First-principles data

compound	functional	remark	adsorption energy at the step's foot, from the free atom (negative if bound) [eV]
isolated Ru adatom at the B-type step (triangular microfacet) on Pd(111)	RPBE	the same calculation in r2SCAN+rVV10 missed its lab check on metal adatoms; the adatom is metastable, as it's lower once it enters or rearranges the surface; the slab's magnetism may be an artefact	-4.328
a single W adatom at a B step (with a triangular microfacet) of Ru(0001)	RPBE	the same calculation in r2SCAN+rVV10 missed its lab check on metal adatoms; the adatom is metastable, as it's lower once it enters or rearranges the surface	-6.729
a single Al adatom at a B step (with a triangular microfacet) of Ir(111)	RPBE	the same calculation in r2SCAN+rVV10 missed its lab check on metal adatoms	-4.828
single Zr adatom at a type-A step edge (square microfacet) of Os(0001)	RPBE	the same calculation in r2SCAN+rVV10 missed its lab check on metal adatoms	-7.782
a single Ni adatom at an A step (with a square microfacet) of Ag(111)	RPBE	the same calculation in r2SCAN+rVV10 missed its lab check on metal adatoms; functionals disagree on its spin	-2.718